Calculated properties

formula	symmetry	case	theory	remark	relaxation energy (charge +2, from the geometry of charge +1) [eV]	Huang Rhys factor (charge +2, from the geometry of charge +1)	effective phonon energy (charge +2, along the +2/+1 configuration coordinate) [meV]	relaxation energy (charge +1, from the geometry of charge +2) [eV]	Huang Rhys factor (charge +1, from the geometry of charge +2)	effective phonon energy (charge +1, along the +2/+1 configuration coordinate) [meV]
monoclinic hafnium dioxide	P2$_{1}$/c	(v$_{\mathrm{O}}$ + N$_{\mathrm{O}}$) complex, on the O site with 3 Hf neighbours at a mean 2.08 Å and the O site with 3 Hf neighbours at a mean 2.08 Å, net spin 1 μB at charge +2 and 0 μB at charge +1, in a metastable form at charge +1	r²SCAN	one charge is never the lowest (negative U); such values missed their lab check	1.05	32	27	1.13	32	30